cementite-type PPd3 | r2SCAN meta-GGA | net moment: 0.00 μB/atom
Br6CrCs2Mn (I4/mmm) | r2SCAN+U+rVV10 | net moment: 0.90 μB/atom
Ba2LaTe2I3 (Pbam) | r2SCAN meta-GGA | net moment: 0.00 μB/atom
Cs2SnTe5 (I4/mcm) | r2SCAN meta-GGA | net moment: 0.00 μB/atom
H6ReZr (R3m) | r2SCAN meta-GGA (remark: the magnetic order is undecided) | net moment: 0.12 μB/atom
B3C3Sc (P6_322) | r2SCAN+rVV10 | net moment: 0.00 μB/atom
Cl3LiRa (Pm-3m) | r2SCAN+rVV10 | net moment: 0.00 μB/atom
CNNaO (R3m) | r2SCAN meta-GGA | net moment: 0.00 μB/atom
As3SiZr2 (P-4m2) | r2SCAN meta-GGA | net moment: 0.00 μB/atom
BiPd2Te3 (P3m1) | r2SCAN+rVV10 | net moment: 0.00 μB/atom
STa (P-6m2) | DFT (PBEsol) | net moment: 0.00 μB/atom
Li2Se2Zn (P2/m) | r2SCAN+rVV10 | net moment: 0.00 μB/atom
Na2Ni3S4 (Fmmm) | r2SCAN meta-GGA | net moment: 0.00 μB/atom
AuCl4KZn (C2) | r2SCAN+rVV10 | net moment: 0.00 μB/atom
OsRhIr2Al4 (P4/mmm) | DFT (PBE) | net moment: 0.00 μB/atom
Ga5O14Sm3Sn (P3) | r2SCAN meta-GGA (remark: 4f moments left out) | net moment: 0.00 μB/atom